First-principles data

Q: What does DFT (PBEsol) give for Ba<sub>2</sub>CdC<sub>3</sub>N<sub>6</sub> (C2/m)?
A: The volume is 17 Å³ per atom.

Experiment gives Cd0.8Zn0.2Te (alloy, F-43m) an optical gap of 1.57 eV (300 K, transmission cut-on energy, optical transmission).
Q: What does AM05 give for Cd<sub>4</sub>ZnTe<sub>5</sub> (I-4m2)?
A: The calculated minimum direct band gap is 0.827 eV.

Task: estimate the PBEsol+D3(BJ) result for MgBe5S2Te4 (P3m1) (+1.5% uniaxial strain along [0001]).
Answer: calculated minimum direct band gap 0.741 eV

Q: What does SevenNet-0 (machine-learned potential) give for Y<sub>7</sub>InO<sub>12</sub> (Pm) (remark: without LO-TO splitting)?
A: The ω<sub>max</sub>(Γ) is 590 cm^-1.